First-principles data

formula	system	method	remark	log10(net TOF / s⁻¹) at 150 °C, without competing reactions	log10(net TOF / s⁻¹) at 250 °C, without competing reactions	log10(net TOF / s⁻¹) at 350 °C, without competing reactions
methylated amorphous SiO2 (a model of SiOCH), with 2.8 Si-CH3 and 1.4 OH per nm²	reaction [C4H10O3P]* + Ru(PhEt)(Et-chd) → [C4H10O3P]Ru(PhEt)* + Et-chd (Ru(PhEt)(Et-chd) = (1-ethyl-1,4-cyclohexadiene)(ethylbenzene)ruthenium) at a full inhibitor layer of butylphosphonic acid (bound by BuPO3H2 + OH* → PC4H10O3* + H2O; 0.7 per nm²), 1.45 nm² cell, gas at 10 Pa	transition-state theory on r2SCAN+rVV10	not checked against measurements; from a constrained structure, not a true saddle; one patch of a glass that a learned potential made; the constraint may raise the top; the products lie above the transition state; the slab may have a lower form; with estimated vibrations	-31.0	-25.1	-21.0
amorphous Si3N4 with 4.3 NH2 and 4.3 NH per nm²	reaction N-H* + Hf(OiPr)4 → N-Hf(OiPr)3* + iPrOH (Hf(OiPr)4 = tetraisopropoxohafnium) at a full inhibitor layer of acetic acid (bound by AcOH + NH2* → C2H3O2* + NH3; 4.3 per nm²), less one molecule per cell,, 1.16 nm² cell, gas at 10 Pa	transition-state theory on HSE06-D3(BJ)//r2SCAN+rVV10	not checked against measurements; crowded by its periodic images; its edge-sharing tetrahedra may be unusually reactive; one patch of a glass that a learned potential made; the slab has a lower form; with estimated vibrations	-5.5	-5.7	-5.8